DFT results

- NbSi3C2Ge2 in P3m1: DFT (r2SCAN) DOS within ~0.2 eV of EF 0.306 states/eV per atom
- MnCo2NiC2 in C222: DFT (PBE) cell volume per atom 9.4 Å3/atom
- Sn₃GeO₈ in Pmmm: WC (remark: doubtful: it includes the strain energy of another functional's geometry) relative energy vs. Immm ordering 20.02 meV/atom
- Ta₆HfSiC₄ in P-6m2: MACE-MPA-0 (machine-learned potential) G_VRH 82.95 GPa, Young's modulus (Voigt–Reuss–Hill average) 225.1 GPa, elastic constant C11 407.4 GPa, elastic constant C12 198.9 GPa, elastic constant C13 191.8 GPa, elastic constant C33 381.1 GPa